Computed values

Formula	Space group	System	Theory	Remark	Result
TiNb$_2$Si$_2$	P4/mbm, No. 127	-	DFT (LDA)	doubtful: it includes the strain energy of another functional's geometry	E$_f$ -0.81 eV atom⁻¹
Cr$_4$ZrSe$_8$	P-3m1, No. 164	spin-restricted	DFT-r2SCAN	doubtful: it includes the strain energy of another functional's geometry	ΔE vs. ferromagnetic start 1621 meV per Cr atom
Sc$_2$MnPt$_9$	I4/mmm, No. 139	-	DFT-r2SCAN	not the ground state	E$_f$ -0.91 eV atom⁻¹
ordered TiSi$_{0.5}$Ge$_{0.5}$	C2/m, No. 12	-	WC	-	DOS within ~0.2 eV of E$_F$ 0.564 states/eV per atom